According to r2SCAN+rVV10, the reaction CoCp(CO)2 → Co(CO)2* + C5H5* (CoCp(CO)2 = dicarbonyl(cyclopentadienyl)cobalt) on amorphous Al2O3 with 7.2×10¹⁴ OH/cm² (1.11 nm² supercell) (remark: one patch of a glass that a learned potential made; other bonds change too; the saddle covers only part of the step; the slab has a lower form) has a d_TS(Co–O) of the bond formed in the reaction of 1.96 Å, a d_TS(C–Al) of the bond formed in the reaction of 2.16 Å, a Co-C interatomic distance at the TS geometry (min. of 5 bonds broken in the reaction) of 2.61 Å, a longest cobalt–carbon distance in the transition state among the 5 such bonds broken in the reaction of 3.84 Å and a lower bound on the imaginary frequency of the transition state of 27 cm-1.
At the r2SCAN+rVV10 level, the reaction CoCp(CO)2 → Co(C5H5)(CO)* + CO (CoCp(CO)2 = dicarbonyl(cyclopentadienyl)cobalt) on SiOCH, modeled as methylated amorphous SiO2 with 2.8 Si-CH3 and 1.4 OH per nm² (1.45 nm² supercell) (remark: one patch of a glass that a learned potential made; the slab may have a lower form) shows a d_TS(Co–O) of the bond formed in the reaction of 2.05 Å, a d_TS(Co–C) of the bond cleaved in the reaction of 2.36 Å and a lower bound on the imaginary frequency of the transition state of 86 cm-1.